{"compound": "gaseous Te(SMe)2", "method": "PBE0-D3(BJ)", "Te-S internuclear separation (center-ligand) [angstrom]": 2.368, "q_IAO of the central Te [e]": 0.28, "Bader charge of the central Te atom [e]": 0.52}